Calculated properties

We ran r2SCAN+rVV10 on Cu3SF (Pbcm) and found that its total magnetic moment per atom is 0.00 μB per atom.
When Ti<sub>7</sub>Ge (Cm) is calculated with r²SCAN, the total magnetic moment per atom is 0.01 μB per atom.
We ran r²SCAN on MgTa<sub>2</sub>O<sub>5</sub> (C2/m) and found that its total magnetic moment per atom is 0.00 μB per atom.
When Cs2NiCoO4 (P-1) is calculated with r2SCAN+U, the total magnetic moment per atom is 0.00 μB per atom.
When Ca2AlF7 (Pnma) is calculated with r²SCAN, the total magnetic moment per atom is 0.00 μB per atom.
When Bi<sub>2</sub>SnO<sub>6</sub> (P-1) is calculated with r²SCAN, the total magnetic moment per atom is 0.00 μB per atom.
We ran r2SCAN+U on Ti2VO5 (C2/c) and found that its total magnetic moment per atom is 0.00 μB per atom.
When CaNiScO<sub>4</sub> (P2<sub>1</sub>/c) is calculated with r2SCAN+U, the total magnetic moment per atom is 0.00 μB per atom.
We ran r²SCAN on SrCu<sub>2</sub>O<sub>2</sub> (I4<sub>1</sub>/amd) and found that its total magnetic moment per atom is 0.00 μB per atom.
We ran r²SCAN on Ti<sub>4</sub>Mn<sub>3</sub>Al (P4/mmm) (remark: the magnetic order is undecided) and found that its total magnetic moment per atom is 0.20 μB per atom.
When ordered Sb<sub>2</sub>Se<sub>2.5</sub>S<sub>0.5</sub> (P2<sub>1</sub>/m) is calculated with r2SCAN+rVV10, the total magnetic moment per atom is 0.00 μB per atom.
We ran r2SCAN+rVV10 on KPdSb<sub>2</sub> (R3m) and found that its total magnetic moment per atom is 0.00 μB per atom.
We ran r2SCAN+rVV10 on Cd<sub>9</sub>Br<sub>16</sub> (R-3) and found that its total magnetic moment per atom is 0.00 μB per atom.
We ran r2SCAN+U on CuFeRu<sub>2</sub>O<sub>6</sub> (C2/m) (remark: the magnetic order is undecided) and found that its total magnetic moment per atom is 0.01 μB per atom.
When Cu<sub>4</sub>Si<sub>3</sub> (I-4m2) is calculated with r²SCAN, the total magnetic moment per atom is 0.00 μB per atom.
When RuSe<sub>2</sub> (P2<sub>1</sub>/m) is calculated with r2SCAN+rVV10, the total magnetic moment per atom is 0.00 μB per atom.
When V<sub>2</sub>AuGe (P4) is calculated with r²SCAN (remark: the magnetic order is undecided), the total magnetic moment per atom is 0.09 μB per atom.
We ran r²SCAN on Sr2Sc2O5 (Pbam) and found that its total magnetic moment per atom is 0.00 μB per atom.
We ran r²SCAN on SrZr<sub>2</sub>VN<sub>5</sub> (P2<sub>1</sub>) and found that its total magnetic moment per atom is 0.00 μB per atom.
We ran r2SCAN+rVV10 on Rb3SmSb2 (Ibam) (remark: 4f moments left out) and found that its total magnetic moment per atom is 0.00 μB per atom.
When ScGaTiO<sub>5</sub> (P2<sub>1</sub>/c) is calculated with r2SCAN+U, the total magnetic moment per atom is 0.00 μB per atom.
When IrP<sub>2</sub>O<sub>5</sub> (C2/m) is calculated with r2SCAN+rVV10, the total magnetic moment per atom is 0.00 μB per atom.
When Li<sub>3</sub>ScP<sub>2</sub> (P-3m1) is calculated with r²SCAN, the total magnetic moment per atom is 0.00 μB per atom.
We ran r²SCAN on CaSc<sub>2</sub>Si<sub>2</sub> (P2/c) (remark: the magnetic order is undecided) and found that its total magnetic moment per atom is 0.13 μB per atom.